orthorhombic CaNb2S4 [Pbcm], temperature: 300 by Boltzmann equation in r²SCAN => isotropic average of the lattice thermal conductivity tensor at 300 K (Boltzmann transport, r2SCAN meta-GGA) 6.13 W/(m·K), r2SCAN phonon thermal conductivity κ_ph in the direction of poorest heat conduction at 300 K 1.95 W/(m·K), maximum-to-minimum directional phonon thermal conductivity ratio at 300 K from the r²SCAN functional 4.7, mode-averaged phonon linewidth normalized by frequency at 300 K with the r2SCAN meta-GGA 0.8 %, r2SCAN BTE coherent share of κ_lat at 300 K 3 %
tetragonal La2O2Te [I4/mmm], temperature: 300 by Boltzmann equation in r²SCAN+rVV10 => isotropic average of the lattice thermal conductivity tensor at 300 K (Boltzmann transport, r2SCAN meta-GGA) 8.96 W/(m·K)
tetragonal F2Zn [I4/m], temperature: 300 by Boltzmann equation in r²SCAN => isotropic average of the lattice thermal conductivity tensor at 300 K (Boltzmann transport, r2SCAN meta-GGA) 4.54 W/(m·K)
rhombohedral NaS2Sc [R-3m], temperature: 300 by Boltzmann equation in r²SCAN => isotropic average of the lattice thermal conductivity tensor at 300 K (Boltzmann transport, r2SCAN meta-GGA) 6.46 W/(m·K), r2SCAN phonon thermal conductivity κ_ph in the direction of poorest heat conduction at 300 K 3.27 W/(m·K), maximum-to-minimum directional phonon thermal conductivity ratio at 300 K from the r²SCAN functional 2.5, mode-averaged phonon linewidth normalized by frequency at 300 K with the r2SCAN meta-GGA 1.4 %, r2SCAN BTE coherent share of κ_lat at 300 K 2 %